Compound & Symmetry & System & Method & Mean radial displacement of the defect's first coordination shell (positive outward) [Å] & Maximum host-atom displacement [Å] \\
\hline
Ba$_3$Y$_2$MoO$_9$ & P$\bar{3}$m1 & Y$_\text{Ba}$ (q = 0) (site 1 of 2), 30-atom host supercell & r2SCAN & -0.098 & 0.204 \\
ordered PbS$_{0.5}$Se$_{0.25}$Te$_{0.25}$ & Pm & S$_\text{Se}$ (q = 0), 32-atom host supercell & r²SCAN+rVV10 & -0.038 & 0.086 \\